formula & symmetry & functional & result \\
\hline
K2Na3Mg2P2 (potassium sodium magnesium phosphide) & I4/mmm & r²SCAN+rVV10 & density 1.59 g/cm³; cohesive energy 2.26 eV/atom; states at Fermi level 0.21 per eV per atom \\
Y2P & R-3m & r2SCAN meta-GGA & density 4.17 g/cm³; energy above competing phases 64 meV/atom; cohesive energy 5.06 eV/atom; states at Fermi level 0.80 per eV per atom \\